DFT results

ordered In$_{0.2}$Al$_{0.8}$Sb$_{0.2}$As$_{0.8}$ (Imm2, No. 44); optB88-vdW; reciprocal of the direction-averaged inverse hole effective mass: 0.177 m_0
GaAl$_5$As$_5$Sb (P3m1, No. 156); DFT (LDA) (remark: doubtful: the gap is so narrow that the bands may be inverted); reciprocal of the direction-averaged inverse hole effective mass: 0.250 m_0
GaAlB2N4 (R3m); DFT-PBEsol; reciprocal of the direction-averaged inverse hole effective mass: 0.632 m_0; shear modulus (VRH average): 135.4 GPa; Hill Young's modulus E$_H$: 344.5 GPa; elastic stiffness coefficient c$_{11}$: 415.0 GPa; elastic stiffness coefficient c$_{12}$: 175.2 GPa
SnPbHf$_2$O$_6$ (R3m, No. 160); revTPSS; reciprocal of the direction-averaged inverse hole effective mass: 1.005 m_0
Cd$_2$YAsO$_6$ (R3, No. 146); vdW-DF-cx; reciprocal of the direction-averaged inverse hole effective mass: 2.853 m_0
In$_3$GaAl$_2$P$_6$ (P$\bar{4}$m2, No. 115); DFT-PBEsol; reciprocal of the direction-averaged inverse hole effective mass: 0.222 m_0; shear modulus (VRH average): 38.75 GPa; Hill Young's modulus E$_H$: 99.37 GPa; elastic stiffness coefficient c$_{11}$: 136.3 GPa; elastic stiffness coefficient c$_{12}$: 33.88 GPa
CuAu-ordered InCuS2 (P-4m2); r2SCAN+D3(BJ); reciprocal of the direction-averaged inverse hole effective mass: 0.239 m_0 [observed: InCuS2 (roquesite, I-42d): hole mass 1.3 m_e (Hall effect)]
ZnTl$_2$SiP$_4$ (I$\bar{4}$2m, No. 121); WC; reciprocal of the direction-averaged inverse hole effective mass: 0.100 m_0; shear modulus (VRH average): 34.04 GPa; Hill Young's modulus E$_H$: 87.24 GPa; elastic stiffness coefficient c$_{11}$: 96.86 GPa; elastic stiffness coefficient c$_{12}$: 49.51 GPa